Mo(110)-(2×1) with 0.5 ML of O in threefold hollow sites, O atom (bonded to H and O, and to Mo of the surface; donating an H bond to O) of intact adsorbed H2O2, coverage 0.89 per nm² by r2SCAN on r2SCAN+rVV10 geometries (remark: at best metastable, as a reacted form is lower) → Bader charge on O in the ground state -0.67 e, Bader charge on O in the core-hole state, including the charge of the hole -0.60 e, ΔN_Bader of the adsorbate (core-hole state minus ground state, overestimates charge transfer) 0.90